Computed values

When the (Cu(i) + C(Si)) complex in alpha-quartz silica (charge 0, spin 1/2, about C2 symmetry, nucleus: O with 2 Si at 1.62 to 1.63 Å, 4.26 Å from the atom with the most spin, mean of 2 alike) is calculated with r²SCAN on HSE06 geometries, the ¹⁷O CQ is -4.71 MHz and the spin density integrated over the atom's Voronoi cell is 0.006 electrons. When an In atom (bonded to 5 O at 2.12 to 2.20 Å) in amorphous InGaZnO4 (defect-free, quenched sample 3) is calculated with LAK on r²SCAN geometries (remark: such values missed their lab check, which had only other elements; a learned potential made the glass), the nuclear quadrupole interaction constant C_Q(¹¹⁵In) is 217 MHz. When the reaction O-H* + HfCl4 → O-HfCl3* + HCl at a full inhibitor layer of bis(dimethylamino)dimethylsilane (bound by SiMe2(NMe2)2 + H* → SiC4H12N* + C2H7N; 1.7 per nm²) on OH-terminated amorphous HfO2 (6.7 OH nm⁻²) (simulation cell cross-section 1.19 nm²) is calculated with HSE06-D3(BJ)//r²SCAN+rVV10 (remark: not checked against measurements; one patch of a glass that a learned potential made; other bonds change too), the energy of the adsorbed products relative to the separated reactants is -2.49 eV and the E(separated products) − E(separated reactants) is -2.07 eV.